First-principles data

one added water molecule (whole or as two hydroxyls) in amorphous Ga-Zn oxide (Ga:Zn = 5:1) (mean over sites beside voids) was studied in DD-PBE0 (remark: a learned potential made the glass; not checked against measurements, and a related check on crystals missed), where its energy as two hydroxyls less that as the whole molecule equals -0.01 eV.

one added water molecule (whole or as two hydroxyls) in amorphous Ga2O3 (mean over sites beside voids) was studied in DD-PBE0 (remark: a learned potential made the glass; not checked against measurements, and a related check on crystals missed), where its energy as two hydroxyls less that as the whole molecule equals -0.46 eV.